Simulation summary

formula  case  theory  remark  result
Si(100)-(2×1):Cl with one Cl per dimer atom  etch step (*Si)2(*SiCl)SiCl + ClF(g) → (*Si)2SiClF + *SiCl2 (ClF breaking the Si-Si dimer bond), 1.18 nm² cell  transition-state theory on rev-vdW-DF2//r2SCAN+rVV10  r2SCAN+rVV10 missed its lab check on barriers; a lower path may exist; for an etchant aimed at that atom, though a free one may go elsewhere  log₁₀[r(1 Torr, 25 °C)/s⁻¹] for reaction from the gas phase (r per free site) -3.3; log₁₀[r(1 Torr, 250 °C)/s⁻¹] for reaction from the gas phase (r per free site) -0.9; log₁₀[r(1 Torr, 600 °C)/s⁻¹] for reaction from the gas phase (r per free site) 0.6; base-10 logarithm of the first-order rate constant in s⁻¹ for reaction of the adsorbed reactant at 25 °C 3.4; base-10 logarithm of the first-order rate constant in s⁻¹ for reaction of the adsorbed reactant at 250 °C 7.1
amorphous SiO2 slab terminated with OH at an areal density of 4.1 nm⁻²  etch step (*O)SiF3 + Cl2(g) → *OCl + SiClF3(g) (Cl2 breaking the last Si-O back bond; once the site has reacted with 1 HF), at the Si that starts bonded to F at 1.56, F at 1.57, F at 1.58 and O at 1.59 Å, whose 1.59 Å bond breaks, 1.45 nm² cell  transition-state theory on HSE06-D3(BJ)//r2SCAN+rVV10  r2SCAN+rVV10 missed its lab check on barriers; a lower path may exist; one patch of a glass that a learned potential made; one site of one small amorphous model; the surface is metastable, as it has a lower form  log₁₀[r(1 Torr, 25 °C)/s⁻¹] for reaction from the gas phase (r per free site) -56.0; log₁₀[r(1 Torr, 250 °C)/s⁻¹] for reaction from the gas phase (r per free site) -31.2; log₁₀[r(1 Torr, 600 °C)/s⁻¹] for reaction from the gas phase (r per free site) -17.8; base-10 logarithm of the first-order rate constant in s⁻¹ for reaction of the adsorbed reactant at 25 °C -51.3; base-10 logarithm of the first-order rate constant in s⁻¹ for reaction of the adsorbed reactant at 250 °C -24.3; base-10 logarithm of the first-order rate constant in s⁻¹ for reaction of the adsorbed reactant at 600 °C -9.9